{"formula": "AlCl3 on Al/Sc-terminated Al3Sc(111) in the presence of preadsorbed chlorine (8.6 × 10¹⁴ atoms/cm²)", "case": "surface cell area 1.16 nm²", "xc": "rev-vdW-DF2", "remark": "this method missed its lab check on clean surfaces; an adsorbed state may be short-lived; it binds differently on the clean surface", "change in adsorption energy from the clean surface (positive if weaker) [eV]": 1.44}
{"formula": "Al(CH3)2 adsorbed on Al-terminated RuAl(100) precovered with 2.5 Me-amd per nm²", "case": "1.61 nm² cell, Me-amd: N,N'-dimethylacetamidinate", "xc": "rev-vdW-DF2", "remark": "this method missed its lab check on clean surfaces; the clean surface's cell may differ in width", "change in adsorption energy from the clean surface (positive if weaker) [eV]": 0.17}
{"formula": "SiHCl3 adsorbed on Co/Si-terminated CoSi(100) precovered with 1.3 iPr-amd per nm²", "case": "1.56 nm² cell, iPr-amd: N,N'-diisopropylacetamidinate", "xc": "optB88-vdW//rev-vdW-DF2", "remark": "the same calculation in rev-vdW-DF2 missed its lab check on clean surfaces; a pose with a barely broken bond is lower; an adsorbed state may be short-lived; it may split as it lands; the clean surface's cell may differ in width; it binds differently on the clean surface", "change in adsorption energy from the clean surface (positive if weaker) [eV]": 0.57}
{"formula": "Ru(CO)4 adsorbed on the Ru(0001) surface precovered with 5.0 × 10^14 O atoms/cm²", "case": "surface cell area 1.59 nm²", "xc": "r²SCAN+rVV10//rev-vdW-DF2", "remark": "the same calculation in rev-vdW-DF2 missed its lab check on clean surfaces; a ligand is bound by another atom than usual; an adsorbed state may be short-lived; it may split as it lands; the clean surface's cell may differ in width", "change in adsorption energy from the clean surface (positive if weaker) [eV]": 0.83}